A B–Mg defect pair (B_N–Mg_B) in hexagonal BN (at the measured lattice, charge 0, spin 1/2, about C1 symmetry, nucleus: B with 2 N at 1.42 to 1.47 Å and 1 B at 1.61 Å, 1.61 Å from the atom with the most spin, mean of 2 alike) was studied in PBEsol on HSE06 geometries, where its isotropic component of the boron-11 hyperfine interaction equals -16.4 MHz, its dipolar hyperfine coupling T of ¹¹B (A∥ = a_iso + 2T) equals 3.39 MHz, its ¹¹B quadrupolar coupling constant CQ equals 3.71 MHz and its Voronoi spin population of the atom equals 0.065 electrons.